{"formula": "amorphous SiO2 with 4.1 OH per nm²", "case": "reaction O-[C3H9Si]* + Ru(acac)2(CO)2 → O-Ru(acac)(CO)2* + [C3H9Si]acac (Ru(acac)2(CO)2 = bis(acetylacetonato)dicarbonylruthenium) at a full inhibitor layer of (dimethylamino)trimethylsilane (bound by SiMe3(NMe2) + H* → SiC3H9* + C2H7N; 2.8 per nm²), 1.45 nm² cell, gas at 10 Pa", "xc": "transition-state theory on r2SCAN+rVV10", "remark": "not checked against measurements; from a constrained structure, not a true saddle; one patch of a glass that a learned potential made; the final products' energy is unknown; the slab has a lower form; with estimated vibrations", "log10 of the site-normalised net rate (s⁻¹) at 150 °C, parallel reactions not considered": -40.7, "log10 of the site-normalised net rate (s⁻¹) at 250 °C, parallel reactions not considered": -33.7, "log10 of the site-normalised net rate (s⁻¹) at 350 °C, parallel reactions not considered": -29.0}